a free-standing (110) film of 7 cation layers cut from monoclinic (P21/c) Hf0.5Zr0.5O2, Hf and Zr in alternate planes, bare; one-shot HSE06 on r2SCAN+rVV10 orbitals and geometries (remark: not checked against measurements; the k-mesh can miss a band edge); E_vac − E_CBM(bulk) at the surface with the higher vacuum level: 1.51 eV; χ (bulk CBM, lower-E_vac side): 1.37 eV
an isolated pair of neutral B and K atoms, lowest electronic state found, head-on collision, by centre-of-mass energy; scalar-relativistic ωB97M-V (remark: not checked against measurements); distance of closest approach at 1 eV: 1.862 Å; distance of closest approach at 3 eV: 1.623 Å; distance of closest approach at 10 eV: 1.262 Å; distance of closest approach at 30 eV: 0.991 Å; distance of closest approach at 100 eV: 0.732 Å; distance of closest approach at 300 eV: 0.4902 Å
gaseous SnCl(NMe2)2, name: chlorobis(dimethylamido)tin; ωB97X-D3(BJ); Hirshfeld charge of the tin atom: 0.43 e; Hirshfeld charge of the chlorine atom: -0.25 e; algebraically smallest sum of Hirshfeld atomic charges over one N(CH₃)₂ ligand: -0.11 e; most positive Hirshfeld partial charge on a single N(CH3)2 ligand: -0.07 e; Sn Hirshfeld spin population: 0.42; Cl Hirshfeld spin population: 0.07
CH3C(C)C(C)CH2* + O* -> CH3C(C)C(C)CH* + OH* on Ru (10-11); rev-vdW-DF2 (remark: this method missed its lab check); Ea relative to separately adsorbed reactants: 1.81 eV